Calculated properties

Sc5CoAg4 [P4/mmm] was studied in BEEF-vdW (remark: doubtful: it includes the strain energy of another functional's geometry), where its ΔE_f equals -0.25 eV/atom.
Within SCAN, SrGeV₂O₈ [C2/m] (remark: doubtful: it includes the strain energy of another functional's geometry) is found to have a ΔE_f of -2.60 eV/atom.